Calculated properties

According to r2SCAN+rVV10, Nb3 Se2 [No. 139] has a net moment of 0.00 μB/atom. According to r²SCAN, Mg6Al7 [R-3m] has a net moment of 0.00 μB/atom. According to r²SCAN, Ag3PO4 [P-43n] has a net moment of 0.00 μB/atom. At the HSE06 level, Ba3(AsO4)2 [R-3m] shows a net moment of 0.00 μB/atom.